Simulation summary

We ran DFT (r2SCAN) on TiV5Mn4 (space group P4/mmm, tetragonal) and found that its ΔH_f is -0.11 eV per atom.
We ran OFR2 on the (10-10) surface of Ca2Mg3Zn (space group P63/mmc) (15.9 Å film) (remark: doubtful: it includes the strain energy of another functional's geometry) and found that its surface formation energy is 0.73 J/m^2.
We ran PET-MAD-S 1.6 (machine-learned potential) on Ti3PN (space group Cmcm, orthorhombic) and found that its G_VRH is 107.4 GPa, its Young's modulus (Voigt–Reuss–Hill average) is 264.9 GPa, its ν_VRH is 0.234, its v_L (polycrystal) is 7.884 km s⁻¹, its polycrystalline transverse sound velocity is 4.649 km s⁻¹ and its Debye temperature from elastic constants is 658.9 K.
When Ag replacing Ti (site 2 of 4) in Ti5NbC3 (space group C2/m, monoclinic) (1 out of 20) is calculated with DFT (r2SCAN), the substitution energy is 3.32 eV.
When the (110) face of Rb2AgRhCl6 (space group Fm-3m, cubic) (film thickness 7.0 Å) is calculated with MS-B86bl (remark: doubtful: it includes the strain energy of another functional's geometry), the surface formation energy is 0.15 J/m^2.
When Ta2Co (space group I4/mcm) is calculated with rev-vdW-DF2, the electronic density of states near the Fermi level (within about 0.4 eV) is 0.915 states/eV per atom.
When InBP2 (space group R3m, rhombohedral) is calculated with DFT (r2SCAN), the electronic density of states near the Fermi level (within about 0.4 eV) is 0.059 states/eV per atom.
We ran DFT (r2SCAN) on Sn replacing Ge in La6SiGe2Se3 (space group P-1, triclinic) (1 out of 6) and found that its lattice parameter a is 4.409 Å, its cell parameter along the b axis is 8.833 Å, its unit-cell parameter c is 9.870 Å, its average nearest-neighbor distance at the 6-coordinate dopant site is 3.166 Å and its relative change in volume per atom is 0.844 %.
When Cs4Au2Cu2TeSe2S (space group P1, triclinic) is calculated with hybrid DFT (HSE06), the bulk modulus B is 13 GPa.
When Ba4Ca2SnGeTe8 (space group C2/m, monoclinic) is calculated with hybrid DFT (HSE06), the average volume per atom is 37.1 Å3/atom.
We ran EAM (force field) on TaPt8 (space group I4/mmm, tetragonal) and found that its bulk modulus B is 247 GPa.
We ran hybrid DFT (HSE06) on the (100) face of YGeS (space group I4/mmm, tetragonal) (film thickness 3.7 Å) and found that its electron work function is 4.44 eV.